DFT results

- amorphous In–Ge–Se (8 at.% In, 20 at.% Ge and 72 at.% Se): r2SCAN+rVV10 (remark: a learned potential made the glass) mean Born charge of Ge 2.43 e, mean Born charge of In 2.77 e, mean Born charge of Se -0.98 e
- amorphous ZrAlO (atomic ratio Zr:Al:O = 18.2:18.2:63.6), Na<sub>i</sub>: DFT-HSE06 (remark: this method failed its lab check; a learned potential made the glass; the carrier often lies away from the defect) standard deviation of the (+1/0) trap level above E<sub>V</sub> among sites 0.21 eV